Within r2SCAN, W2CuAl5 (space group P4/mmm, No. 123) is found to have a total magnetic moment per atom of 0.00 μB per atom.
Within r2SCAN+rVV10 with HSE06 band edges, P63/mmc AuSn(10-11) on I41/a ZrGeO4(112) (remark: this method failed a lab check: a barrier's change between two metals on one substrate) is found to have a barrier height ΦBn of 2.33 eV and a barrier height ΦBp of 3.49 eV.
Within r2SCAN+rVV10, Cmcm CaPtO3(110) grown on C2221 Y3TaO7(100), lattice match 2 is found to have a work of separation (WoS) of 2.31 J/m^2, a minimum distance across the interface d_min of 1.91 Å and an interface dipole barrier of 1.74 eV.
the BiAlO3/LaAlO3 heterojunction, pseudomorphic on NdGaO3(001) was studied in a dielectric-dependent hybrid + SOC (remark: this method failed a lab check: barrier for electrons), where its conduction band lineup (LaAlO3 measured from BiAlO3) equals 2.03 eV.
Within r2SCAN+rVV10 with HSE06 band edges, Fm-3m Li2S(110) grown on R-3m SrZrN2(10-14) is found to have a valence band lineup (Li2S measured from SrZrN2) of -1.78 eV and a conduction band lineup (Li2S measured from SrZrN2) of 1.40 eV.
Within r2SCAN, the Re3Pb/a-ZrO2 interface (remark: a learned potential made the glass) is found to have a work function of the separated electrode of 4.21 eV and an unrelaxed interfacial separation energy per unit area of 0.326 J/m^2.
Within a dielectric-dependent hybrid + SOC, the K0.5Na0.5SbO3/PbHfO3 heterojunction, pseudomorphic on KNbO3(001) is found to have a valence band lineup (K0.5Na0.5SbO3 measured from PbHfO3) of -1.21 eV, a calculated Eg(K0.5Na0.5SbO3) of 1.90 eV and a calculated Eg(PbHfO3) of 3.06 eV.
Within r2SCAN+rVV10 with HSE06 band edges, P4/mmm FePt(001) on Fd-3m ZnAl2O4(110), fit 2 (remark: this method failed a lab check: a barrier's change between two metals on one substrate) is found to have a barrier height ΦBn of 1.72 eV and a barrier height ΦBp of 4.32 eV.